Simulation summary

MACE-MPA-0 (machine-learned potential) run on Al4ZnAs4Te [R3m, No. 160], on the lattice of ZnAl4As4Se finished: isotropic shear modulus μ (Hill approximation) = 30.69 GPa, Hill Young's modulus E_H = 82.58 GPa, elastic stiffness c11 = 140.0 GPa, elastic stiffness c12 = 69.46 GPa, elastic stiffness c13 = 58.85 GPa, elastic stiffness c33 = 146.4 GPa
MACE-MPA-0 (machine-learned potential) run on MgHgZn2O4 [I-42m] finished: isotropic shear modulus μ (Hill approximation) = 31.42 GPa, Hill Young's modulus E_H = 85.71 GPa, elastic stiffness c11 = 124.5 GPa, elastic stiffness c12 = 96.15 GPa, elastic stiffness c13 = 94.03 GPa, elastic stiffness c33 = 128.6 GPa
SevenNet-0 (machine-learned potential) run on CuAgRuCo [Pmm2, No. 25] finished: isotropic shear modulus μ (Hill approximation) = 35.93 GPa, Hill Young's modulus E_H = 99.44 GPa, Poisson's ratio ν_H in the Hill approximation = 0.384, polycrystalline longitudinal sound velocity = 4.376 km/s, transverse elastic wave velocity in the polycrystal = 1.901 km/s, Debye characteristic temperature from elastic data = 266.2 K
PET-OMat-S (machine-learned potential) run on AlGa5P4As2 [Cm, No. 8] finished: isotropic shear modulus μ (Hill approximation) = 45.39 GPa, Hill Young's modulus E_H = 112.2 GPa, Poisson's ratio ν_H in the Hill approximation = 0.237, H_V (empirical estimate) = 6.854 GPa, polycrystalline longitudinal sound velocity = 5.646 km/s, transverse elastic wave velocity in the polycrystal = 3.316 km/s
EAM (force field) run on AlAg7 [Fmmm, No. 69] finished: isotropic shear modulus μ (Hill approximation) = 29.83 GPa, Hill Young's modulus E_H = 81.34 GPa, Poisson's ratio ν_H in the Hill approximation = 0.364, polycrystalline longitudinal sound velocity = 3.815 km/s, transverse elastic wave velocity in the polycrystal = 1.766 km/s, Debye characteristic temperature from elastic data = 230.4 K
PET-OMAD-S (machine-learned potential) run on HgMgGe2P4 [I-4, No. 82] finished: isotropic shear modulus μ (Hill approximation) = 31.75 GPa, Hill Young's modulus E_H = 82.83 GPa, elastic stiffness c11 = 102.3 GPa, elastic stiffness c12 = 56.53 GPa, elastic stiffness c13 = 56.62 GPa, elastic stiffness c33 = 91.74 GPa
PET-MAD-S 1.6 (machine-learned potential) run on Hf6N6TeS2 [P-31m] finished: isotropic shear modulus μ (Hill approximation) = 79.68 GPa, Hill Young's modulus E_H = 205.1 GPa, elastic stiffness c11 = 273.6 GPa, elastic stiffness c12 = 145.1 GPa, elastic stiffness c13 = 79.75 GPa, elastic stiffness c33 = 291.3 GPa
r2SCAN meta-GGA run on SiSn [Pnnm] finished: isotropic shear modulus μ (Hill approximation) = 42.53 GPa, Hill Young's modulus E_H = 104.4 GPa, Poisson's ratio ν_H in the Hill approximation = 0.228, H_V (empirical estimate) = 6.422 GPa, polycrystalline longitudinal sound velocity = 5.173 km/s
MACE-MPA-0 (machine-learned potential) run on UAs [P63/mmc], started as wurtzite finished: isotropic shear modulus μ (Hill approximation) = 11.93 GPa, Hill Young's modulus E_H = 33.83 GPa, energy relative to the Pm-3m phase = 297.9 meV/atom, Poisson's ratio ν_H in the Hill approximation = 0.417
DFT (PBEsol) run on A-site-ordered perovskite Sn4Cu3SrO12 finished: isotropic shear modulus μ (Hill approximation) = 87.42 GPa, Hill Young's modulus E_H = 226.6 GPa, elastic stiffness c11 = 326.1 GPa, elastic stiffness c12 = 115.1 GPa, elastic stiffness c44 = 77.08 GPa, highest spin moment of any atom = 0.582 μ_B
SevenNet-l3i5 (machine-learned potential) run on CuSrF4 [I41/a, No. 88] finished: isotropic shear modulus μ (Hill approximation) = 20.72 GPa, Hill Young's modulus E_H = 55.63 GPa, elastic stiffness c11 = 109.6 GPa, elastic stiffness c12 = 78.04 GPa, elastic stiffness c13 = 42.66 GPa, elastic stiffness c33 = 52.82 GPa
MACE-MPA-0 (machine-learned potential) run on Zr3In [P63/mmc] finished: isotropic shear modulus μ (Hill approximation) = 35.98 GPa, Hill Young's modulus E_H = 96.16 GPa, elastic stiffness c11 = 134.9 GPa, elastic stiffness c12 = 88.93 GPa, elastic stiffness c13 = 62.68 GPa, elastic stiffness c33 = 184.4 GPa
MACE-MPA-0 (machine-learned potential) run on Sc2O2Se [Immm, No. 71] finished: isotropic shear modulus μ (Hill approximation) = 40.41 GPa, Hill Young's modulus E_H = 105.5 GPa, Poisson's ratio ν_H in the Hill approximation = 0.305, polycrystalline longitudinal sound velocity = 6.052 km/s, transverse elastic wave velocity in the polycrystal = 3.205 km/s, Debye characteristic temperature from elastic data = 415.1 K
PET-MAD-S 1.6 (machine-learned potential) run on Ca2NiPdO6 [R-3], R-3 order with 100% unlike pairs finished: isotropic shear modulus μ (Hill approximation) = 52.01 GPa, Hill Young's modulus E_H = 139.4 GPa, maximum phonon frequency at Γ (simulation cell) = 663.1 1/cm, E − E(R3 ordering) = 1.992 meV/atom, Poisson's ratio ν_H in the Hill approximation = 0.340, polycrystalline longitudinal sound velocity = 6.723 km/s
SevenNet-l3i5 (machine-learned potential) run on Cu7Ag [R-3m, No. 166] finished: isotropic shear modulus μ (Hill approximation) = 36.22 GPa, Hill Young's modulus E_H = 99.64 GPa, elastic stiffness c11 = 198.4 GPa, elastic stiffness c12 = 112.9 GPa, elastic stiffness c13 = 91.38 GPa, elastic stiffness c33 = 214.1 GPa
MACE-MPA-0 (machine-learned potential) run on Al3CuP2S2 [P-4m2, No. 115] finished: isotropic shear modulus μ (Hill approximation) = 33.74 GPa, Hill Young's modulus E_H = 89.19 GPa, elastic stiffness c11 = 147.9 GPa, elastic stiffness c12 = 38.62 GPa, elastic stiffness c13 = 68.55 GPa, elastic stiffness c33 = 105.5 GPa
MACE-MPA-0 (machine-learned potential) run on ScPtCuAl [F-43m] finished: isotropic shear modulus μ (Hill approximation) = 38.41 GPa, Hill Young's modulus E_H = 104.6 GPa, elastic stiffness c11 = 150.8 GPa, elastic stiffness c12 = 112.7 GPa, elastic stiffness c44 = 61.23 GPa, Poisson's ratio ν_H in the Hill approximation = 0.361
BEEF-vdW run on PbSn2MgTe4 [P2/m, No. 10] finished: isotropic shear modulus μ (Hill approximation) = 22.52 GPa, Hill Young's modulus E_H = 56.42 GPa, Poisson's ratio ν_H in the Hill approximation = 0.253, polycrystalline longitudinal sound velocity = 3.331 km/s, transverse elastic wave velocity in the polycrystal = 1.915 km/s
MACE-MPA-0 (machine-learned potential) run on BiIn4As2Sb [C222, No. 21], C222 order finished: isotropic shear modulus μ (Hill approximation) = 15.22 GPa, Hill Young's modulus E_H = 40.86 GPa, maximum phonon frequency at Γ (simulation cell) = 190.7 1/cm, E − E(P-4m2 ordering) = 1.794 meV/atom, Poisson's ratio ν_H in the Hill approximation = 0.343, polycrystalline longitudinal sound velocity = 3.322 km/s
PET-OMAD-S+D3(BJ) (machine-learned potential) run on HgAl4As4Se [R3m] finished: isotropic shear modulus μ (Hill approximation) = 31.22 GPa, Hill Young's modulus E_H = 81.40 GPa, elastic stiffness c11 = 115.1 GPa, elastic stiffness c12 = 46.69 GPa, elastic stiffness c13 = 41.34 GPa, elastic stiffness c33 = 133.6 GPa
rVV10 run on C10Cl4N4S4 [P21/c] finished: isotropic shear modulus μ (Hill approximation) = 5.58 GPa, Hill Young's modulus E_H = 14.79 GPa, Poisson's ratio ν_H in the Hill approximation = 0.327
rVV10 run on C22H12Te4 [P-1] finished: isotropic shear modulus μ (Hill approximation) = 4.69 GPa, Hill Young's modulus E_H = 12.58 GPa, Poisson's ratio ν_H in the Hill approximation = 0.341
vdW-DF2 run on Al2PbS4 [I422, No. 97] finished: isotropic shear modulus μ (Hill approximation) = 18.55 GPa, Hill Young's modulus E_H = 47.54 GPa, elastic stiffness c11 = 48.99 GPa, elastic stiffness c12 = 29.20 GPa, elastic stiffness c13 = 18.33 GPa
r2SCAN meta-GGA run on HfPtGe [Pnma] finished: isotropic shear modulus μ (Hill approximation) = 87.34 GPa, Hill Young's modulus E_H = 227.2 GPa, Poisson's ratio ν_H in the Hill approximation = 0.300, polycrystalline longitudinal sound velocity = 4.562 km/s, transverse elastic wave velocity in the polycrystal = 2.437 km/s, Debye characteristic temperature from elastic data = 316.5 K
MACE-MPA-0 (machine-learned potential) run on MgHgMn2Te4 [R3m] (remark: not the ground state) finished: isotropic shear modulus μ (Hill approximation) = 13.40 GPa, Hill Young's modulus E_H = 36.14 GPa, elastic stiffness c11 = 63.31 GPa, elastic stiffness c12 = 31.79 GPa, elastic stiffness c13 = 26.10 GPa, elastic stiffness c33 = 62.92 GPa
MACE-MPA-0 (machine-learned potential) run on NiPdSi2 [P4mm] finished: isotropic shear modulus μ (Hill approximation) = 52.91 GPa, Hill Young's modulus E_H = 141.9 GPa, elastic stiffness c11 = 168.2 GPa, elastic stiffness c12 = 135.8 GPa, elastic stiffness c13 = 109.5 GPa, elastic stiffness c33 = 320.7 GPa
PET-OMAD-S (machine-learned potential) run on AlIn2N2As [P3m1, No. 156] finished: isotropic shear modulus μ (Hill approximation) = 24.52 GPa, Hill Young's modulus E_H = 67.98 GPa, elastic stiffness c11 = 126.5 GPa, elastic stiffness c12 = 85.11 GPa, elastic stiffness c13 = 73.03 GPa, elastic stiffness c33 = 185.7 GPa
SevenNet-l3i5 (machine-learned potential) run on RhCdTe [F-43m, No. 216] finished: isotropic shear modulus μ (Hill approximation) = 15.66 GPa, Hill Young's modulus E_H = 44.29 GPa, elastic stiffness c11 = 120.7 GPa, elastic stiffness c12 = 68.50 GPa, elastic stiffness c44 = 10.99 GPa, Poisson's ratio ν_H in the Hill approximation = 0.414
PET-OMat-S+D3(BJ) (machine-learned potential) run on In4HgAs4Se [R3m, No. 160] finished: isotropic shear modulus μ (Hill approximation) = 22.45 GPa, Hill Young's modulus E_H = 58.91 GPa, elastic stiffness c11 = 86.87 GPa, elastic stiffness c12 = 36.28 GPa, elastic stiffness c13 = 32.13 GPa, elastic stiffness c33 = 95.83 GPa
SevenNet-l3i5 (machine-learned potential) run on NbTiBa2O6 [P4/mmm, No. 123] finished: isotropic shear modulus μ (Hill approximation) = 83.06 GPa, Hill Young's modulus E_H = 211.6 GPa, elastic stiffness c11 = 263.2 GPa, elastic stiffness c12 = 98.24 GPa, elastic stiffness c13 = 100.5 GPa, elastic stiffness c33 = 277.7 GPa
r2SCAN meta-GGA run on VNbLi2S4 [P-6m2, No. 187] finished: isotropic shear modulus μ (Hill approximation) = 61.77 GPa, Hill Young's modulus E_H = 149.3 GPa, elastic stiffness c11 = 198.9 GPa, elastic stiffness c12 = 52.54 GPa, elastic stiffness c13 = 34.17 GPa
MACE-MPA-0 (machine-learned potential) run on Pd3Fe4 [I4/mmm, No. 139] finished: isotropic shear modulus μ (Hill approximation) = 61.81 GPa, Hill Young's modulus E_H = 164.0 GPa, elastic stiffness c11 = 262.2 GPa, elastic stiffness c12 = 68.58 GPa, elastic stiffness c13 = 139.8 GPa, elastic stiffness c33 = 200.1 GPa